{"formula": "Ta4N5", "sg": "I4/m, #87", "case": "silicon-for-nitrogen substitution, lowest-energy inequivalent site", "xc": "optB86b-vdW on r2SCAN geometries", "remark": "not checked against measurements", "solution energy (against bulk Si and N2) [eV]": 4.94}
{"formula": "ruthenium", "case": "silicon on a lattice site", "xc": "RPBE", "remark": "the same calculation in PBEsol missed its lab check", "lowest principal value of the elastic dipole (positive if it expands the crystal) [eV]": -2.4, "middle principal value of the elastic dipole (positive if it expands the crystal) [eV]": -2.4, "highest principal value of the elastic dipole (positive if it expands the crystal) [eV]": -0.8}
{"formula": "reaction Cu(acac)2* → Cu(CH3C(O)CHC(CH2)O)(acac)* + H* on Al-terminated θ-CuAl2(001) precovered with 15.9 Al per nm²", "case": "1.83 nm² cell, acac: acetylacetonate", "xc": "r2SCAN+rVV10//rev-vdW-DF2", "remark": "the same calculation in rev-vdW-DF2 missed its lab check on clean surfaces' barriers", "energy of the transition state relative to the gas-phase reactant [eV]": -3.10}
{"formula": "surface reaction IrCl(CO)3* + Zn* ⟶ Ir(CO)3* + ZnCl* on the Ir(111) slab", "xc": "optB88-vdW//rev-vdW-DF2", "remark": "this method puts whole depositions too far uphill", "reaction energy (each species adsorbed separately) [eV]": -0.43}
{"formula": "the gas-phase dissociative electron attachment e⁻ + FeI3 → FeI2⁻ + I", "xc": "CCSD(T)//ωB97X-D3(BJ)", "remark": "not checked against measurements; some of this molecule's thresholds have a large triples correction", "thermochemical threshold energy at 0 K [eV]": -0.94}
{"formula": "gas-phase reaction Ru(EtCp)(dmpd) + HF → Ru(dmpd)F + EtCpH", "case": "dmpd: 2,4-dimethylpentadienyl", "xc": "transition-state theory on CCSD(T)//PBE0-D3(BJ)", "remark": "not checked against measurements; the saddle lies below the separated products; the barrier from the reactants' complex may be much higher", "log10 of the rate per molecule in s⁻¹ under 100 Pa of the co-reactant (200 °C)": -15.2, "log10 of the rate per molecule in s⁻¹ under 100 Pa of the co-reactant (300 °C)": -11.3, "log10 of the rate per molecule in s⁻¹ under 100 Pa of the co-reactant (400 °C)": -9.2}
{"formula": "hydroxylated α-Al2O3(0001), with 15.3 bridging OH per nm²", "case": "reaction O-H* + O-SiHCl2* → (O)2SiHCl* + HCl (later ligand exchange; following O-H* + SiHCl3 → O-SiHCl2* + HCl; the grafted Si is bonded to one O of the surface), 1.37 nm² cell", "xc": "ωB97M-V//r2SCAN+rVV10", "remark": "r2SCAN+rVV10 missed its lab check on barriers", "activation barrier [eV]": 0.49, "reverse barrier (from the adsorbed products) [eV]": 0.20, "overall barrier (largest rise from any state to a later one, desorption included) [eV]": 0.59}
{"formula": "gaseous HCO", "case": "name: formyl radical", "xc": "ωB97M-V//ωB97X-D3(BJ)", "C 2p share of the extra electron's orbital in the relaxed anion [%]": 36, "O 2p share of the extra electron's orbital in the relaxed anion [%]": 30, "C 2s share of the extra electron's orbital in the relaxed anion [%]": 14, "H 1s share of the extra electron's orbital in the relaxed anion [%]": 14, "share of the extra electron's orbital in the relaxed anion that lies outside the free atoms' occupied shells [%]": 6, "root-mean-square radius of the extra electron's orbital in the relaxed anion [Å]": 1.6}
{"formula": "non-crystalline In-Zn oxide of metal composition In:Zn = 1:3", "case": "O vacancy holding one H (charge 0; as H on metal; the missing O was bonded to 2 In and 2 Zn; nearest metals Zn at 2.0 Å, In at 2.1 Å, In at 2.4 Å, Zn at 3.0 Å and Zn at 3.1 Å)", "xc": "r²SCAN", "remark": "not checked against measurements; a learned potential made the glass; this form is never the stable one in HSE06", "standard deviation of the whole ESR pattern from In, Ga and H hyperfine splittings [mT]": 450.2, "standard deviation of the whole ESR pattern from In, Ga and H hyperfine splittings (without the nucleus that adds most) [mT]": 3.9, "participation ratio of the spin (as a share of a cell of about 150 atoms)": 0.047}
{"formula": "Hf0.5Zr0.5O2 (polar orthorhombic Pca2₁) doped with Ca on 3.12% of the cation sublattice and charge-balanced by vacancies on 1.56% of O sites", "case": "Zr16Hf15CaO63 SQS (one configuration), (001) film strained biaxially by -2%, collective polarization reversal, o-t-o path", "xc": "r²SCAN", "remark": "not checked against measurements", "switching barrier [meV per formula unit]": 51.5, "energy of the reversed state relative to the start, with the dopants left in place [meV per formula unit]": 20.9, "spontaneous polarization (half the charge switched along c) [μC/cm²]": 53.3}
{"formula": "the gas-phase dissociation FeH(CO)3⁻ → Fe(CO)3 + H⁻", "xc": "ωB97M-V//ωB97X-D3(BJ)", "remark": "not checked against measurements; the double hybrid and the other functionals disagree; a ground state's spin is unsure", "dissociation energy at 0 K [eV]": 3.43}
{"formula": "gaseous [Cu(iPr-amd)]2", "case": "name: (N,N'-diisopropylacetamidinato)copper dimer", "xc": "ωB97M-V without VV10//ωB97X-D3(BJ)", "dipole moment [D]": 0.00}
{"formula": "hydrogen interstitial (H_i) in a-In-Ga-Zn-O with In:Ga:Zn = 4:2:3", "case": "averaged across samples", "xc": "DD-PBE0", "remark": "a learned potential made the glass; not checked against measurements", "transition level below conduction band (+1/-1, between each charge's most stable site, counting only the hydride at -1) [eV]": -0.59}
{"formula": "e + TaCl5(PH3) → PH3 + TaCl5+ + 2e (dissociative ionization, gas phase)", "xc": "PBE0-D3(BJ)//ωB97X-D3(BJ)", "remark": "not checked against measurements", "thermochemical threshold energy at 0 K [eV]": 10.81}
{"formula": "hexagonal cadmium sulfide", "case": "hafnium-for-cadmium substitution", "xc": "DD-RSH-CAM", "remark": "a further charge may be stable", "highest stable charge [e]": 2, "lowest stable charge [e]": 0.00}
{"formula": "MoO + H⁻ channel of DEA to gaseous Mo(O)H", "xc": "B2GP-PLYP-D3(BJ)//ωB97X-D3(BJ)", "remark": "not checked against measurements", "thermochemical threshold energy at 0 K [eV]": 2.42}
{"formula": "clean (100) facet of the cubic polymorph of TaN (distorted structure)", "case": "C atom (bonded to H and 2 C, and to Ta of the surface; C-C 1.37 to 1.49 Å, C-surface Ta 2.78 Å; one of 2 alike) of intact adsorbed pyridine, areal coverage of 0.65 per square nanometer", "xc": "PBEsol ΔSCF on r2SCAN+rVV10 geometries", "remark": "its lab check passed, but had no case like this; the thin slab distorts; the surface is metastable, as it has a lower form; the slab is probably too thin, so it may be 0.4 eV off", "core-level C 1s binding energy (from the Fermi level, calibrated to one measured line) [eV]": 284.62}
{"formula": "substitutional fluorine impurity (F_O) in an amorphous oxide of Ga and Zn in the atomic ratio 2:1", "case": "O site, originally CN = 4 with r(O–Ga) = 1.85, 2.03 Å and r(O–Zn) = 2.12, 2.15 Å, EC − EF = 0, w.r.t. ½F2 and ½O2", "xc": "DD-PBE0", "remark": "a learned potential made the glass; not checked against measurements; one site in one model; includes a lasting rearrangement of the glass", "formation energy (charge -1) [eV]": 0.05}
{"formula": "SiGe (F-43m) with Bi on 0.926% of the Si sites (2.2×10²⁰ cm⁻³)", "case": "ordered alloy, periodic array of neutral dopants, at the undoped r2SCAN lattice", "xc": "r²SCAN", "remark": "not checked against measurements", "mean linear lattice strain if the cell were freed [%]": 0.109, "linear lattice strain per dopant density [Å³]": 5.04, "theoretical change in the band gap from the dopants' lattice strain alone [eV]": 0.005}
{"formula": "short-circuited HfN(111)/Al0.67Sc0.33N(0001)/HfN(111) capacitor with a wurtzite film and Hf-terminated electrodes", "case": "8 cation layers thick, ordered alloy with zigzag minority-cation chains, rock-salt HfN strained to match the film, abrupt single-domain model, interface with the polarization pointing toward it", "xc": "r2SCAN+rVV10", "remark": "not checked against measurements", "areal density of contacts from the film's Sc to the electrode's Hf [per nm²]": 10.9, "shortest length of contacts from the film's Sc to the electrode's Hf [Å]": 3.16, "mean length of contacts from the film's Sc to the electrode's Hf [Å]": 3.16}
{"formula": "Pt(111) with a terrace O density of 0.9 per nm²", "case": "etch step *PtO + *O → PtO2(g) (the Pt is an adatom, and takes O from the terrace), 1.07 nm² surface cell", "xc": "transition-state theory on rev-vdW-DF2//r2SCAN+rVV10", "remark": "not checked against measurements; its electronic state is in doubt; the products lie above the transition state", "log10 of the rate constant of crossing the barrier in s⁻¹ (25 °C)": 2.1, "log10 of the rate constant of crossing the barrier in s⁻¹ (250 °C)": 7.0, "log10 of the rate constant of crossing the barrier in s⁻¹ (600 °C)": 9.6}
{"formula": "amorphous In-Ga-Zn oxide (In:Ga:Zn = 5:1:3)", "case": "In atom (bonded to 5 O; 2.12 Å from the defect) at an O vacancy (charge +2; the missing O was bonded to 3 In; nearest metals In at 2.1 Å, In at 2.4 Å, In at 2.5 Å, Ga at 3.1 Å and Zn at 3.5 Å)", "xc": "HSE06 on r2SCAN geometries", "remark": "such values missed their lab check, which had only other elements; a learned potential made the glass", "quadrupole coupling C_Q of ¹¹⁵In [MHz]": -135}
{"formula": "amorphous SiO2 with 4.1×10¹⁴ OH/cm²", "case": "reaction O-H* + Ru(tmm)(CO)3 → O-Ru(CO)3(tmm·H)* (Ru(tmm)(CO)3 = tricarbonyl(trimethylenemethane)ruthenium) at a full inhibitor layer of butyl(dimethylamino)dimethylsilane (bound by SiMe2(nBu)(NMe2) + H* → SiC6H15* + C2H7N; 2.1 per nm²), 1.45 nm² supercell", "xc": "r2SCAN+rVV10", "remark": "not checked against measurements; from a constrained structure, not a true saddle; one patch of a glass that a learned potential made; the slab has a lower form", "transition-state energy (relative to the separated reactants) [eV]": 1.11, "activation barrier (from the adsorbed state) [eV]": 1.53, "shift of the transition-state energy by the inhibitor (inhibited less uninhibited surface, each at its best site) [eV]": 0.95}
{"formula": "intermediate of the gas-phase ligand exchange Hf(N(CH3)2)4 + BH3 → HfH(N(CH3)2)3 + BH2N(CH3)2", "case": "singlet state, old and new bonds both present", "xc": "ωB97X-D3(BJ)", "Hf-N distance (bond that the reaction breaks) [Å]": 2.27, "Hf-N Mayer bond order (bond that the reaction breaks)": 0.49, "B-H distance (bond that the reaction breaks) [Å]": 1.25, "B-H Mayer bond order (bond that the reaction breaks)": 0.76, "Hf-H distance (bond that the reaction forms) [Å]": 2.27, "Hf-H Mayer bond order (bond that the reaction forms)": 0.17}
{"formula": "single Au adatom on the Ag(111) surface", "xc": "PBEsol", "remark": "the same calculation in r2SCAN+rVV10 missed its lab check on barriers", "hopping diffusion barrier in the easiest direction [eV]": 0.089}
{"formula": "single Pb atom on free-standing monolayer 1H-MoSe2 with a V_MoSe6 vacancy complex (one Mo and its six Se neighbours missing)", "xc": "RPBE on r2SCAN+rVV10 geometries", "remark": "the same calculation in r2SCAN+rVV10 missed its lab check; the empty opening is metastable", "binding energy (at its deepest site, against the free atom, positive if bound) [eV]": 5.45}
{"formula": "GeSi3", "sg": "P-4m2", "case": "Ag on Ge's site, an ordered alloy", "xc": "HSE06", "remark": "this method missed its lab check on levels", "zero phonon line (hole capture at charge -1) [eV]": 0.56, "relaxation energy (hole capture at charge -1) [eV]": 0.13, "mean phonon energy (hole capture at charge -1) [meV]": 31, "lower bound on the Huang Rhys factor (hole capture at charge -1)": 4.2, "classical barrier to nonradiative capture (hole capture at charge -1) [eV]": 0.36, "emission peak if radiative (hole capture at charge -1) [eV]": 0.43}
{"formula": "an isolated pair of neutral Na and Mo atoms", "case": "lowest electronic state found, relative to the separate atoms", "xc": "scalar-relativistic CCSD(T)", "remark": "not checked against measurements", "interaction energy (0.6 Å apart) [eV]": 514.1, "interaction energy (0.7 Å apart) [eV]": 299.3, "interaction energy (0.8 Å apart) [eV]": 187.3, "interaction energy (0.9 Å apart) [eV]": 124.5, "interaction energy (1 Å apart) [eV]": 84.57, "interaction energy (1.1 Å apart) [eV]": 57.62}
{"formula": "non-crystalline In-Zn oxide of metal composition In:Zn = 1:1", "case": "O atom (bonded to 3 In and 1 Zn; 3.05 Å from the defect) at an O vacancy holding one H (charge +1; as H on metal; the missing O was bonded to 1 In and 3 Zn; nearest metals Zn at 1.9 Å, Zn at 2.0 Å, Zn at 2.1 Å, Zn at 2.7 Å and In at 3.0 Å)", "xc": "r²SCAN", "remark": "not checked against measurements; a learned potential made the glass; includes a lasting rearrangement of the glass; without the cell's charged background, about 0.2 eV higher per unit of positive charge; with the core hole its sign may differ", "initial-state O 1s binding-energy shift (relative to its element's mean in the defect-free film) [eV]": 0.42, "initial-state O 1s binding-energy shift (relative to the same atom without the defect) [eV]": 0.02}
{"formula": "gas-phase reaction WO2 → WO + O", "xc": "RPBE//PBE0-D3(BJ)", "remark": "not checked against measurements; spin-orbit coupling is treated only roughly; a ground state's spin is unsure", "reaction enthalpy at 298 K [kJ/mol]": 687.3}
{"formula": "SiH2(NMe2)2 adsorbed on hydroxylated monoclinic ZrO2(-111), with 4.5 bridging OH per nm²", "case": "intact molecule, surface coverage 0.75 nm^-2", "xc": "r2SCAN+rVV10", "remark": "a bond of the surface opens", "shortest bond from adsorbate N to surface Zr [Å]": 2.52, "shortest bond from adsorbate H to surface Zr [Å]": 1.98, "shortest bond from adsorbate Si to surface O [Å]": 1.79, "largest change in Si-H bond length on adsorption [Å]": 0.211, "largest change in Si-N bond length on adsorption [Å]": 0.154, "largest change in C-N bond length on adsorption [Å]": 0.024}
{"formula": "gas-phase reaction Al(CH3CH(CH3)O)(CH3)2 + Si(OH)3(Si(OH)3) → Al(Si(OH)3)(CH3)2 + Si(OH)3(OCH(CH3)2)", "case": "second reactant: a molecular model of an oxygen vacancy, which is an Si-Si bond; surface modeled: silica", "xc": "ωB97M-V//ωB97X-D3(BJ)", "remark": "not checked against measurements; another of the model's groups binds in the highest saddle, which may lie too low", "transition-state enthalpy at 298 K (relative to the separated reactants, singlet path, step 1 of 2) [kJ/mol]": -49.6}